DFT results

La3HfSc2Ga6 (space group Cmmm) was studied in revTPSS (remark: doubtful: it includes the strain energy of another functional's geometry), where its ΔE_mix vs. P4/mmm LaScGa2 and P4/mmm LaHfGa2 equals -1.606 meV atom⁻¹.